Calculated properties

* CH3Br (Cmc21): PBEsol+D3(BJ) (remark: doubtful) hole effective mass (harmonic mean over directions) 2.198 m0
* Bi3Se3O2 (I4/mmm): rev-vdW-DF2 (remark: doubtful: the gap is so narrow that the bands may be inverted) hole effective mass (harmonic mean over directions) 0.774 m0
* Hf2MoWO10 (Pm), (001)-plane biaxial strain: +1%, cell clamped out of plane: r2SCAN (remark: doubtful) hole effective mass (harmonic mean over directions) 2.867 m0
* C2N2O6S2 (C2/c), 3 GPa: HISS (remark: doubtful) hole effective mass (harmonic mean over directions) 5.527 m0
* Ga7AlTe3Se5 (P3m1): rev-vdW-DF2 hole effective mass (harmonic mean over directions) 0.142 m0
* HfS2Br2 (C2/m): rev-vdW-DF2 hole effective mass (harmonic mean over directions) 2.178 m0
* C8H9BrN2O3 (P-1): LDA (remark: doubtful) hole effective mass (harmonic mean over directions) 6.685 m0
* MgAl2PbO6 (R3): mBJ hole effective mass (harmonic mean over directions) 2.536 m0